Calculated properties

Task: estimate the HSE06 result for KNaAg2(CO3)2 (Cm).
Answer: calculated band gap 2.91 eV

Q: What does r²SCAN give for monoclinic cesium lithium tungstate (CsLiWO<sub>4</sub>) (Cm, no. 8)?
A: The formation energy is -2.42 eV per atom.